Computed values

Compound	Symmetry	System	Method	Remark	Result	observed
V2WMoTe8	Pmm2	-1.5% biaxial strain in the (010) plane	rev-vdW-DF2	doubtful	average DOS within approximately ±0.4 eV of the Fermi level 0.560 states/eV per atom; E_strain 4.928 meV per atom	-
trigonal MnPtSe2	#164	-	DFT (PBEsol)	-	average DOS within approximately ±0.4 eV of the Fermi level 0.627 states/eV per atom; largest on-site spin moment 4.148 Bohr magnetons	-
Ge6Si5C	P3m1	-	GFN1-xTB (tight binding)	-	average DOS within approximately ±0.4 eV of the Fermi level 0.091 states/eV per atom	-
orthorhombic TiTa2NbO8	#71	at 6 GPa	r2SCAN meta-GGA	-	average DOS within approximately ±0.4 eV of the Fermi level 0.477 states/eV per atom	-
hexagonal WMo7N8	#187	-	DFT (PBE)	-	average DOS within approximately ±0.4 eV of the Fermi level 0.409 states/eV per atom	-
orthorhombic Nb3WSe8	#65	at 6 GPa	r2SCAN meta-GGA	-	average DOS within approximately ±0.4 eV of the Fermi level 0.581 states/eV per atom	-
orthorhombic GaAl2As3	#63	-	DFT (PBEsol)	-	average DOS within approximately ±0.4 eV of the Fermi level 0.366 states/eV per atom	-
rhombohedral antimony	-	-	DFT (PBEsol)	doubtful: the k-mesh, or the interpolation on it, may be too coarse	average DOS within approximately ±0.4 eV of the Fermi level 0.198 states/eV per atom	-
TiV3O8	P2/m	+0.5% biaxial strain in the (001) plane	rSCAN	-	average DOS within approximately ±0.4 eV of the Fermi level 0.413 states/eV per atom; spin polarization near the Fermi level 99.65 %; largest on-site spin moment 1.309 Bohr magnetons	-
CoHg3O4	Cm	-	DFT-LDA	-	average DOS within approximately ±0.4 eV of the Fermi level 0.401 states/eV per atom; largest on-site spin moment 1.625 Bohr magnetons	-
Mn2FeNi9	Cmmm	-2% biaxial strain in the (001) plane	DFT (PBEsol)	-	average DOS within approximately ±0.4 eV of the Fermi level 0.866 states/eV per atom; spin polarization near the Fermi level -7.72 %; largest on-site spin moment 3.035 Bohr magnetons; E_strain 8.901 meV per atom; average in-plane normal stress (+ tensile, − compressive) -6.518 GPa	-
trigonal Re4S3Te5	#156	-	rev-vdW-DF2	-	average DOS within approximately ±0.4 eV of the Fermi level 0.765 states/eV per atom	-
hexagonal Ta3Nb2VN6	#174	+1% [0001] uniaxial strain, lateral dimensions fixed	DFT (PBE)	-	average DOS within approximately ±0.4 eV of the Fermi level 0.176 states/eV per atom; E_strain 2.043 meV per atom; longitudinal stress in uniaxial tension (+) or compression (−) 5.973 GPa	-
MnCo2NiAl4	Pmmm	Pmmm order	DFT (PBEsol)	-	average DOS within approximately ±0.4 eV of the Fermi level 0.526 states/eV per atom; spin polarization near the Fermi level -24.32 %; largest on-site spin moment 1.244 Bohr magnetons	-
monoclinic Nb2TiTaO8	#8	fixed Nb2TiVO8 cell	DFT (PBEsol)	-	average DOS within approximately ±0.4 eV of the Fermi level 0.244 states/eV per atom	-
Hf2W5N7	C2/m	-	DFT (PBE)	-	average DOS within approximately ±0.4 eV of the Fermi level 0.374 states/eV per atom	-
Hf2RuSiO8	P-4m2	at 1.5 GPa	DFT (PBEsol)	-	average DOS within approximately ±0.4 eV of the Fermi level 0.137 states/eV per atom	-
monoclinic HfTi2Nb3N6	#12	-	r2SCAN meta-GGA	-	average DOS within approximately ±0.4 eV of the Fermi level 0.407 states/eV per atom	-
orthorhombic MoIrSiGe	#25	-	DFT (PBE)	-	average DOS within approximately ±0.4 eV of the Fermi level 0.564 states/eV per atom	-
hexagonal TaV4WC6	#174	biaxially strained by +1.6% in the (0001) plane	DFT (PBEsol)	-	average DOS within approximately ±0.4 eV of the Fermi level 0.860 states/eV per atom; E_strain 9.149 meV per atom; average in-plane normal stress (+ tensile, − compressive) 9.543 GPa	-
monoclinic NbTi3O8	#10	biaxially strained by -1% in the (010) plane	WC	doubtful	average DOS within approximately ±0.4 eV of the Fermi level 0.332 states/eV per atom	-
trigonal B2AlSb3	#156	-	BLYP	-	average DOS within approximately ±0.4 eV of the Fermi level 0.051 states/eV per atom	-
orthorhombic Pt5Al3	#55	biaxially strained by +2.4% in the (001) plane	DFT (PBE)	-	average DOS within approximately ±0.4 eV of the Fermi level 0.267 states/eV per atom	-
Ti2Ni	Fd-3m	-1.2% uniaxial strain along [001]	r2SCAN meta-GGA	-	average DOS within approximately ±0.4 eV of the Fermi level 1.299 states/eV per atom	-
cubic manganese disulfide	#205	-	DFT-LDA	-	average DOS within approximately ±0.4 eV of the Fermi level 0.764 states/eV per atom; spin polarization near the Fermi level -93.93 %; largest on-site spin moment 1.068 Bohr magnetons	MnS2 (pyrite, Pa-3): ordered moment 5 μB (for Mn)
trigonal V4SSe7	#156	-	DFT-LDA	-	average DOS within approximately ±0.4 eV of the Fermi level 0.761 states/eV per atom; spin polarization near the Fermi level -3.27 %; largest on-site spin moment 0.284 Bohr magnetons	-
HfMo2N3	P-3m1	-	DFT (PBEsol)	-	average DOS within approximately ±0.4 eV of the Fermi level 0.374 states/eV per atom	-
orthorhombic GaB7N4Sb4	#25	-	DFT-LDA	-	average DOS within approximately ±0.4 eV of the Fermi level 0.282 states/eV per atom	-
Pb3Hg3STe5	Pmmm	-	vdW-DF-cx	doubtful	average DOS within approximately ±0.4 eV of the Fermi level 0.342 states/eV per atom	-
orthorhombic VAsH	#65	-	r2SCAN meta-GGA	not the ground state	average DOS within approximately ±0.4 eV of the Fermi level 0.451 states/eV per atom; spin polarization near the Fermi level 22.70 %	-
monoclinic TaSnPt2Te8	#10	-	vdW-DF-C09	-	average DOS within approximately ±0.4 eV of the Fermi level 0.563 states/eV per atom	-
trigonal Ti3O	#149	biaxially strained by +1% in the (0001) plane	DFT (PBEsol)	-	average DOS within approximately ±0.4 eV of the Fermi level 0.646 states/eV per atom; E_strain 2.702 meV per atom; average in-plane normal stress (+ tensile, − compressive) 3.246 GPa	-